formula & symmetry & theory & result \\
\hline
La3MgIr & P-1 & DFT-r2SCAN & C11 57.3 GPa; C12 22.6 GPa; C13 26.8 GPa; C22 56.3 GPa; C23 18.0 GPa; C33 49.8 GPa \\
Dy3Co2Ge4 & C2/m & DFT-r2SCAN & C44 54.6 GPa; C55 53.4 GPa; C66 81.4 GPa; C15 9.2 GPa; C25 9.5 GPa; C35 -17.2 GPa \\